Computed values

Compound; Space group; System; Theory; Remark; Result
gas-phase reaction InMeF2 → InF2 + Me; -; -; a collision-limit estimate on r²SCAN-D4//PBE0-D3(BJ); not checked against measurements; "log10 of an upper bound on the high-pressure rate constant in s⁻¹ at 200 °C -8.9; log10 of an upper bound on the high-pressure rate constant in s⁻¹ at 300 °C -4.2; log10 of an upper bound on the high-pressure rate constant in s⁻¹ at 400 °C -1.0"
Ir(111) (clean surface); -; ordered monolayer of the thiol C7H8S (R-SH → RS* + ½ H2, R = benzyl), coverage 5.24 molecules nm⁻², 2 per surface cell; rev-vdW-DF2; "not checked against measurements; a thicker slab probably binds a little more strongly"; "energy of reaction per attached molecule starting from the unfunctionalised substrate and the gas (negative if downhill) -1.96 eV; energy change per unit area on reaction of the gas with the uncoated surface (negative if energy is released) -10.3 eV/nm²"
GaSb (F-43m) with Ca on 3.12% of the Ga sites (5.5×10²⁰ cm⁻³); -; periodic array of neutral dopants, at the undoped r2SCAN+rVV10 lattice, site symmetry 3m, no spin-orbit coupling; r2SCAN meta-GGA; "not checked against measurements; another form is close in energy, and other methods may prefer it"; "band velocity renormalization v/v_undoped at the Fermi surface (corrected for Brillouin-zone folding) 0.91; spectral weight of the unfolded band at the Fermi surface 78 %; Ca character of the band at the Fermi surface 1.0 %; wavefunction weight of the undoped band on the replaced atom at kF 0.7 %"
wurtzite GaN; P63mc, #186; Ge_Ga–Mn_Ga center, charge +1, spin 2, about C1 symmetry, nucleus: Ga with 4 N at 1.93 to 1.95 Å, 3.21 Å from the atom with the most spin; HSE06 hybrid DFT; the isotropic part lacks core polarization; "isotropic hyperfine parameter a(⁶⁹Ga) 14.9 MHz; b(⁶⁹Ga) (axial hf term, A∥ = a + 2b) 1.03 MHz"
excess argon atom in a-Ta4N5; -; mean over sampled cells, zero-point vibrations neglected; RPBE on rescaled r²SCAN geometries; "not checked against measurements; a cell of the glass isn't fully settled; the settled glass's own saddles weren't calculated, which makes the barrier unsure; leaves out a cell with no converged saddle; for H in metallic glasses such barriers are mostly above the measured ones; a learned potential made the glass"; activation energy of permeation per atom, from Ar gas 8.05 eV
reaction Ru(EtCp)2* → Ru(cyclo[C(CHCH3)CHCHCHCH])(EtCp)* + H* on Al-terminated RuAl(100) precovered with 14.9 Al per nm²; -; A = 1.61 nm²; r²SCAN+rVV10//rev-vdW-DF2; "the same calculation in rev-vdW-DF2 missed its lab check on clean surfaces' barriers; the barrier may be too high, as the path starts above the reactants' lowest state; the layer is metastable; only an estimate, as no saddle converged"; "energy barrier for the surface reaction from the adsorbed initial state 1.86 eV; ETS relative to the gas-phase reactant 0.91 eV; ΔETS relative to the clean surface (gas-phase reference for both) 0.47 eV"
P/TaSi2(10-12) (Si-terminated surface); -; lowest-energy site at a coverage of 1.0 P/nm²; rev-vdW-DF2; this method missed its lab check on pure metals; P adsorbate formation energy relative to PH3(g) less 3/2 H2(g) (negative means exothermic) -1.47 eV
C diffusion along the coherent interface of Cu(111) with two sheets of h-BN; -; 1:1 lattice match, 0° rotation, strains of 0.7% and 0.7% in BN; RPBE+D4; "the same calculation in r2SCAN missed its lab check; an idealized interface"; "migration activation energy Em of the C interstitial along [-101] 0.22 eV; migration activation energy Em of the C interstitial along [1-21] 0.22 eV"
SiF(CH3)3* → Si(CH3)3* + F* on Pt(111); -; -; r²SCAN+rVV10//rev-vdW-DF2; the same calculation in rev-vdW-DF2 missed its lab check; "energy barrier for the surface reaction from the adsorbed initial state 1.30 eV; ETS relative to the gas-phase reactant 0.69 eV"
ordered Ga0.25Al0.75P; P-43m, #215; Co_Al defect, alloy with ordered site occupancies; r2SCAN meta-GGA; -; "distance between Co and its nearest neighbor P in the +1 charge state 2.21 Å; Co dopant offset from the lattice site at q = +1 0.04 Å; distance between Co and its nearest neighbor P in the -1 charge state 2.29 Å; Co dopant offset from the lattice site at q = -1 0.00 Å"
hydrogen loss from adsorbed cyclo[CCCH2CHCHCHCHCH2] forming cyclo[CCCH2CHCHCHCHCH]* and H* on Al/Cu-terminated θ-CuAl2(101); -; -; optB88-vdW//rev-vdW-DF2; not checked against measurements; ΔE_rxn (species adsorbed separately) -0.16 eV
migration of the S atom deeper into Ru at its (10-11) surface; -; 1.5 S atoms/nm² coverage, out of the favoured surface site into the favoured site 2.15 to 4.3 Å below the surface; r²SCAN+rVV10 + harmonic transition-state theory on rescaled rev-vdW-DF2 geometries and vibrations; "not checked against measurements; the saddle leads to a state with a displaced host atom"; "log₁₀[k(200 °C)/s⁻¹] -54.4; log₁₀[k(300 °C)/s⁻¹] -42.7; log₁₀[k(400 °C)/s⁻¹] -34.5"
tetragonal SrTiO3; I4/mcm; Ir on Ti's site, charge -1, atom: Sr with 12 O at 2.67 to 2.86 Å and 1 Ir at 3.38 Å, 3.4 Å from the defect; HSE06 ΔSCF on r²SCAN geometries; such values missed their lab check, which had only other elements; Sr 3d XPS chemical shift relative to the defect-free host 0.10 eV
HfN; Fm-3m, #225; random distribution of Mo on the Hf sublattice, 12.0 defects per 100 lattice sites, i.e. 24% of the Hf sublattice; r²SCAN on PBEsol geometries; -; DOS at EF 0.21 states/(eV atom)
a-GeSe2; -; one H2 molecule; transition-state theory on PBE0-D3(BJ) on r²SCAN+rVV10 geometries; "not checked against measurements; a learned potential made the glass; uncertain by an order of magnitude or more; a real film may be far more permeable"; "log10 permeability in mol/(m s Pa) at 25 °C (dilute-gas limit, median of 5 cells) -17.5; log10 permeability in mol/(m s Pa) at 200 °C (dilute-gas limit, median of 5 cells) -15.6; log10 permeability in mol/(m s Pa) at 400 °C (dilute-gas limit, median of 5 cells) -14.5"
OH-terminated α-cristobalite SiO2(101) with 4.9 OH nm⁻² as single silanols; -; "reaction Si-O-H* + InMe3 → Si-O-InMe2* + CH4 (next cycle's ligand exchange; following O-H* + SiCl4 → O-SiCl3* + HCl and then O-SiCl3* + H2O → O-SiCl2(OH)* + HCl and then O-SiCl2(OH)* + H2O → O-SiCl(OH)2* + HCl and then O-SiCl(OH)2* + H2O → O-Si(OH)3* + HCl; the grafted Si is bonded to one O of the surface), simulation cell of area 1.63 nm²"; r²SCAN+rVV10; not checked against measurements; "pre-reaction adsorption energy (negative = energetically favorable) -0.91 eV; reaction energy after byproduct desorption, relative to the separated reactants -1.57 eV; overall reaction energy at the most favourable site found (isolated reactants → isolated products) -1.86 eV; ΔE (separated reactants → adsorbed products, before desorption) -1.74 eV; volatile by-product desorption energy 0.17 eV"
TiO2; I41/amd; anatase structure, in tension along [001], other stresses relaxed; r2SCAN meta-GGA; past the first instability in r2SCAN; "interatomic distance of the most elongated Ti-O neighbor pair at 17.5% strain in tension 2.190 Å; interatomic distance of the most elongated Ti-O neighbor pair at 20% strain in tension 2.231 Å; interatomic distance of the most elongated Ti-O neighbor pair at 22.5% strain in tension 2.276 Å; interatomic distance of the most elongated Ti-O neighbor pair at 25% strain in tension 2.324 Å"
gaseous Ga2(C4H7O3)2(Me)4 (C4H7O3 has SMILES COC(=O)C(C)[O-]); -; from the crystal with space group P21, Z = 2 per primitive cell; rev-vdW-DF2; -; "dipole moment 2.08 D; minimum harmonic wave number 22 1/cm; mean r(Ga–O) 2.026 Å; mean r(Ga–C) 1.968 Å"
the reaction Rh(acac)(cod)* → Rh(cyclo[CH2CH2CHCHCH2CHCHCH])(acac)* + H* on Rh(100); -; acac: acetylacetonate, cod: 1,5-cyclooctadiene; harmonic transition-state theory on optB88-vdW//rev-vdW-DF2; the same calculation in rev-vdW-DF2 missed its lab check on barriers; "log10 k_fwd (s⁻¹) at 200 °C 7.7; log10 k_fwd (s⁻¹) at 300 °C 8.6; log10 k_fwd (s⁻¹) at 400 °C 9.2; log10 of the site-normalized backward rate constant in s⁻¹ at unit coverages, 300 °C 6.2; log10 γ at 300 °C, γ = reaction probability per gas-surface collision 0.0"
*NH3 → *NH2 + *H on PF3*-precovered Mo(110), 3.6 PF3* nm⁻²; -; A = 1.12 nm²; r²SCAN+rVV10//rev-vdW-DF2; "the same calculation in rev-vdW-DF2 missed its lab check on clean surfaces' barriers; any barrier to entering the layer is left out"; ETS relative to the gas-phase reactant -0.64 eV
F- and NH-containing amorphous Si3N4 after atomic rearrangement; -; one impact of a neutral 50 eV Ar atom, impacting along the normal, in-plane distances 0.33 Å from H (1.0 Å below the top) and 0.78 Å from N (1.8 Å below the top), at 0 K, when the force on the projectile peaks; r²SCAN molecular dynamics; "one trajectory, not a mean; a learned potential made the glass"; "instantaneous force on the projectile 25.3 eV/Å; projectile–nearest H distance 1.52 Å; kinetic energy of the projectile 32.90 eV"
pristine InAs(110) surface; -; "etch step *InBr + Br2(g) → *InBr-Br + Br (on 1 As), where Br is shared with In (Br2 splitting its Br-Br bond; once the site has reacted with 1 Br2), cell area 1.57 nm²"; r²SCAN+rVV10; "not checked against measurements; other bonds change too; the product isn't quite the equation's"; energy change from the separated reactants to the product -2.35 eV
amorphous ternary oxide containing indium and gallium in a mole ratio of 2 to 1; -; O atom (bonded to 2 In and 1 Ga at 1.85 to 2.28 Å), defect-free, melt-quenched sample 5; LAK on r²SCAN geometries; "such values missed their lab check; a learned potential made the glass"; ¹⁷O quadrupole coupling C_Q (eQV_zz/h) 4.65 MHz
c-In2O3; -; Mo_In–H_i center, In site, CN = 6 (O), d_avg = 2.19 Å, M = 1 μB (q = +3), 2 μB (q = +2); DD-r²SCAN; "a lower electronic state was found; the pair isn't bound at some charges; such values missed their lab check"; "E_rel (q = +3, from the q = +2 geometry) 1.08 eV; electron–phonon coupling strength (Huang–Rhys factor) in charge state +3, from the geometry of charge state +2 22; effective mode energy in charge state +3, one-dimensional +3/+2 configuration coordinate 45 meV; E_rel (q = +2, from the q = +3 geometry) 1.16 eV; electron–phonon coupling strength (Huang–Rhys factor) in charge state +2, from the geometry of charge state +3 25; effective mode energy in charge state +2, one-dimensional +3/+2 configuration coordinate 42 meV"